First-principles data

Task: estimate the r2SCAN result for grain-boundary Si in fcc Al (Σ13 symmetric tilt, plane (510), axis [001]) (Al-site substitution, solute areal density 0.82 nm⁻²).
Answer: shortest Si-Al contact 2.62 Å and Δδn (normal expansion, relative to clean GB) -0.04 Å